Computed values

Crystal; Space group; System; Theory; Remark; Result
Mn₂ReCSn; P4/mmm; -; PW91; -; magnetic moment 0.57 μB/atom
MoGeSi; I4mm; +2.4% biaxial strain in the (001) plane; GGA-PBEsol; -; "lattice constant a 3.324 Å; lattice constant c 7.936 Å; density 7.450 g/cm³; mean distance to the nearest neighbour 2.607 Å; shortest distance from Ge to its first shell of neighbours 2.589 Å; longest distance from Ge to its first shell of neighbours 2.725 Å"
TiPd₂Ag; Fm3̄m; -; GGA-PBEsol; without LO-TO splitting; highest zone-center phonon 199 cm-1
phenacite-type germanium nitride; -; -1.5% uniaxial strain along [1-100]; PET-OMat-S+D3(BJ) (machine-learned potential); -; "energy relative to the unstrained cell 1.812 meV/atom; uniaxial stress, positive in tension -3.073 GPa"